First-principles data

[PW6B95-D3(BJ)//ωB97X-D3(BJ)] the reactant complex of the gas-phase ligand exchange Ta(CH3)3Cl2 + BH3 → TaH(CH3)2Cl2 + BH2CH3, singlet (remark: not checked against measurements): enthalpy at 298 K relative to the separated reactants = -65.9 kJ/mol
[ωB97M-V//ωB97X-D3(BJ)] pre-reaction complex of the gas-phase insertion ZnCl2 + SiCl2 → Zn(SiCl3)Cl, spin multiplicity 1 (remark: not checked against measurements): enthalpy at 298 K relative to the separated reactants = -77.1 kJ/mol
[ωB97M-V//ωB97X-D3(BJ)] reactant complex of the gas-phase reaction Mo(MeCp)(CO)2(NO) + SiH(NH2)3 → MoH(CO)2(NO) + Si(NH2)3(cyclo[C(CH3)CHCHCHCH]), singlet; second reactant: a molecular model of a hydride on nitride; surface modeled: silicon nitride (remark: not checked against measurements): enthalpy at 298 K relative to the separated reactants = -20.6 kJ/mol
[ωB97M-V//ωB97X-D3(BJ)] the product complex of the gas-phase reaction CH3CH2SH + Si(OCH3)(OSiH3)3 → Si(OH)(OSiH3)3 + CH3CH2SCH3, singlet; second reactant: a molecular model of a methoxy group; surface modeled: silica (remark: not checked against measurements): enthalpy at 298 K relative to the separated reactants = -77.9 kJ/mol
[PBE0-D3(BJ)//ωB97X-D3(BJ)] pre-reaction complex of the gas-phase ligand exchange Ti(CH3)Cl3 + BH3 → TiHCl3 + BH2CH3, spin multiplicity 1 (remark: not checked against measurements): enthalpy at 298 K relative to the separated reactants = -76.5 kJ/mol
[ωB97M-V//ωB97X-D3(BJ)] product complex for CH3CH2OH + Si(OCH3)(OSiH3)3 → CH3OH + Si(OSiH3)3(OCH2CH3) in the gas phase, singlet; second reactant: a molecular model of a methoxy group; surface modeled: silica (remark: not checked against measurements): enthalpy at 298 K relative to the separated reactants = -34.7 kJ/mol
[PBE0-D3(BJ)//ωB97X-D3(BJ)] pre-reaction complex of the gas-phase ligand exchange MoO2Cl2 + Al(CH3)3 → MoO2(CH3)Cl + Al(CH3)2Cl, spin multiplicity 1 (remark: not checked against measurements): enthalpy at 298 K relative to the separated reactants = -41.9 kJ/mol
[PBE0-D3(BJ)//ωB97X-D3(BJ)] pre-reaction complex of the gas-phase ligand exchange TaCl5 + SiH(CH3)3 → TaHCl4 + SiCl(CH3)3, spin multiplicity 1 (remark: not checked against measurements): enthalpy at 298 K relative to the separated reactants = -49.2 kJ/mol
[r²SCAN-D4//ωB97X-D3(BJ)] product complex of the gas-phase protolysis Rh(Me-amd)(CO)2 + HCl → RhCl(CO)2 + HMe-amd, singlet; HMe-amd: N,N'-dimethylacetamidine, Me-amd: N,N'-dimethylacetamidinate (remark: not checked against measurements): enthalpy at 298 K relative to the separated reactants = -131.5 kJ/mol
[PBE0-D3(BJ)//ωB97X-D3(BJ)] RhHCl2···AlH2Cl product complex formed by gas-phase ligand exchange between RhCl3 and AlH3, spin multiplicity 1 (remark: not checked against measurements; a ground state's spin is unsure): enthalpy at 298 K relative to the separated reactants = -463.1 kJ/mol
[PW6B95-D3(BJ)//ωB97X-D3(BJ)] reactant complex of the gas-phase oxidative addition RhCp + HCl → RhHCpCl, triplet state (remark: not checked against measurements): enthalpy at 298 K relative to the separated reactants = -45.2 kJ/mol
[PW6B95-D3(BJ)//ωB97X-D3(BJ)] the reactant complex of the gas-phase ligand exchange WF6 + Al(CH3)2Cl → WClF5 + Al(CH3)2F, singlet (remark: not checked against measurements): enthalpy at 298 K relative to the separated reactants = -23.0 kJ/mol
[ωB97M-V//ωB97X-D3(BJ)] product complex of the gas-phase abstraction TiCpCl3 + H → TiCpCl2 + HCl, total electron spin 1/2 (remark: not checked against measurements): enthalpy at 298 K relative to the separated reactants = -131.7 kJ/mol
[PBE0-D3(BJ)//ωB97X-D3(BJ)] the reactant complex of the gas-phase reaction Mo(CO)5 + B(OH)(OSiH3)2 → MoH(OB(OSiH3)2)(CO)5, singlet; second reactant: a molecular model of boron's hydroxyl; surface modeled: silica (remark: not checked against measurements): enthalpy at 298 K relative to the separated reactants = -72.7 kJ/mol
[PBE0-D3(BJ)//ωB97X-D3(BJ)] the reactant complex of the gas-phase reaction Al(CH3CH(CH3)O)(CH3)2 + Si(OH)3(Si(OH)3) → Al(Si(OH)3)(CH3)2 + Si(OH)3(OCH(CH3)2), singlet; second reactant: a molecular model of an oxygen vacancy, which is an Si-Si bond; surface modeled: silica (remark: not checked against measurements): enthalpy at 298 K relative to the separated reactants = -117.3 kJ/mol
[ωB97M-V//ωB97X-D3(BJ)] gas-phase adduct of TaI5 with SiH3N(CH3)2 preceding ligand exchange to Ta(N(CH3)2)I4 and SiH3I, spin multiplicity 1 (remark: not checked against measurements): enthalpy at 298 K relative to the separated reactants = -57.3 kJ/mol
[PBE0-D3(BJ)//ωB97X-D3(BJ)] the product complex of the gas-phase abstraction MoO2Br2 + CH3 → MoO2Br + CH3Br, doublet (remark: not checked against measurements): enthalpy at 298 K relative to the separated reactants = -14.8 kJ/mol
[PW6B95-D3(BJ)//ωB97X-D3(BJ)] product complex for MoOF4 + SiH(NH2)3 → MoH(O)F3 + SiF(NH2)3 in the gas phase, singlet; second reactant: a molecular model of a hydride on nitride; surface modeled: silicon nitride (remark: not checked against measurements): enthalpy at 298 K relative to the separated reactants = -124.6 kJ/mol
[PW6B95-D3(BJ)//ωB97X-D3(BJ)] entrance-channel complex of the gas-phase GaF3 + CH3 → GaF2 + CH3F abstraction, total electron spin 1/2 (remark: not checked against measurements): enthalpy at 298 K relative to the separated reactants = -50.8 kJ/mol
[PBE0-D3(BJ)//ωB97X-D3(BJ)] the product complex of the gas-phase reaction WF6 + SiH(NH2)3 → WHF5 + SiF(NH2)3, singlet; second reactant: a molecular model of a hydride on nitride; surface modeled: silicon nitride (remark: not checked against measurements): enthalpy at 298 K relative to the separated reactants = -91.1 kJ/mol
[ωB97M-V//ωB97X-D3(BJ)] reactant complex for Al(CH3)3 + Si(OH)2(OSiH3)2 → Al(OSi(OH)(OSiH3)2)(CH3)2 + CH4 in the gas phase, singlet; second reactant: a molecular model of a geminal silanol; surface modeled: silica (remark: not checked against measurements): enthalpy at 298 K relative to the separated reactants = -79.2 kJ/mol
[PW6B95-D3(BJ)//ωB97X-D3(BJ)] reactant complex of the gas-phase reaction Si(CH3)3(NHSi(CH3)3) + Si(NH2)4 → Si(CH3)3(NH2) + Si(CH3)3(NHSi(NH2)3), singlet; second reactant: a molecular model of an amino group; surface modeled: silicon nitride (remark: not checked against measurements): enthalpy at 298 K relative to the separated reactants = -26.4 kJ/mol
[PW6B95-D3(BJ)//ωB97X-D3(BJ)] Rh(CH2CHCH2)3···HCOOH precursor complex on the gas-phase protolysis pathway to Rh(CH2CHCH2)2(HCOO) + CH3CHCH2, spin multiplicity 1 (remark: not checked against measurements): enthalpy at 298 K relative to the separated reactants = -30.4 kJ/mol
[PW6B95-D3(BJ)//ωB97X-D3(BJ)] the reactant complex of the gas-phase protolysis MoOCl4 + (CH3)2NNH2 → MoO(CH3N(CH3)NH)Cl3 + HCl, singlet (remark: not checked against measurements): enthalpy at 298 K relative to the separated reactants = -80.5 kJ/mol
[r²SCAN-D4//ωB97X-D3(BJ)] reactant complex of the gas-phase protolysis WH2Cp2 + CH3OH → WH2(CH3O)Cp + CpH, spin multiplicity 1 (remark: not checked against measurements): enthalpy at 298 K relative to the separated reactants = -29.5 kJ/mol
[PBE0-D3(BJ)//ωB97X-D3(BJ)] reactant complex of the gas-phase reaction Hf(CH3O)3Cp + cyclo[OSiH2OSiH2] → Hf(OSiH2OSiH2OCH3)(CH3O)2Cp, singlet; second reactant: a molecular model of a siloxane ring of two Si; surface modeled: silica (remark: not checked against measurements): enthalpy at 298 K relative to the separated reactants = -58.9 kJ/mol
[PBE0-D3(BJ)//ωB97X-D3(BJ)] intermediate minimum on the potential energy surface for the gas-phase oxidative addition Ni(PF3)3 + H2 → NiH2(PF3)3, total spin 0, having both the existing and the new bonds (remark: not checked against measurements): enthalpy at 298 K relative to the separated reactants = -51.6 kJ/mol
[ωB97M-V//ωB97X-D3(BJ)] Ta(CH3)F4···Al(CH3)2F product complex formed by gas-phase ligand exchange between TaF5 and Al(CH3)3, spin multiplicity 1 (remark: not checked against measurements): enthalpy at 298 K relative to the separated reactants = -145.5 kJ/mol
[PW6B95-D3(BJ)//ωB97X-D3(BJ)] reactant complex of the gas-phase oxidative addition Ir(MeCp) + CH3OH → IrH(CH3O)(MeCp), triplet state (remark: not checked against measurements; strong spin-orbit coupling is left out): enthalpy at 298 K relative to the separated reactants = -96.0 kJ/mol
[r²SCAN-D4//ωB97X-D3(BJ)] AlHCl2···Al(CH3)2Cl product complex formed by gas-phase ligand exchange between AlCl3 and AlH(CH3)2, spin multiplicity 1 (remark: not checked against measurements): enthalpy at 298 K relative to the separated reactants = -158.6 kJ/mol
[PBE0-D3(BJ)//ωB97X-D3(BJ)] reactant complex for WCl5 + SiH3NHSiH3 → W(N(SiH3)2)Cl4 + HCl in the gas phase, doublet; second reactant: a molecular model of an imide bridge; surface modeled: silicon nitride (remark: not checked against measurements; strong spin-orbit coupling is left out): enthalpy at 298 K relative to the separated reactants = -76.1 kJ/mol
[ωB97M-V//ωB97X-D3(BJ)] intermediate of the gas-phase ligand exchange Cu(dmap)2 + BH3 → CuH(dmap) + BH2OCH(CH2N(CH3)2)(CH3), doublet, with both the old and the new bonds; dmap: 1-dimethylamino-2-propoxide (remark: not checked against measurements): enthalpy at 298 K relative to the separated reactants = -142.0 kJ/mol